Computed values

* Zr2Ru3NiSi2Ge (space group Amm2): MS1 (remark: doubtful: the cell and its end members may not have kept one structure) energy of mixing ΔE<sub>mix</sub> (reference states: Zr<sub>2</sub>Ru<sub>3</sub>NiSi<sub>3</sub> and Zr<sub>2</sub>Ru<sub>3</sub>NiGe<sub>3</sub>, both in space group Amm2) 20.98 meV/atom